Simulation summary

Crystal, Space group, Case, Theory, Remark, ⁵⁹Co nuclear quadrupole coupling constant [MHz]
monoclinic HfO₂, No. 14, "interstitial cobalt atom (Coᵢ), charge +2, spin 1/2, about Ci symmetry, nucleus: Co with 4 O at 1.87 to 1.89 Å and 2 Hf at 2.53 Å, part of the defect and with the most spin", r2SCAN on HSE06 geometries, not checked against measurements, 75.1